At the r2SCAN+rVV10 on rev-vdW-DF2 geometries level, an ordered monolayer of the amine C8H19N (R-NH2 → RNH2*, R = octyl) on bare Ti(0001) (3.85 molecules per nm², 2 per cell) (remark: this kind of calculation missed its lab check; r2SCAN+rVV10's magnetism here may be an artefact; such changes were mostly too negative; without spin, though the layer may be magnetic) shows a work function shift ΔΦ on coating of -2.63 eV.
According to DFT-r2SCAN, platinum diffusion via vacancies in trinickel silicide (No. 221) (substitutional on the Ni site, paired with V_Ni) (remark: this method missed its lab check; an upper bound) has an Ea for diffusion at constant cv of 1.01 eV.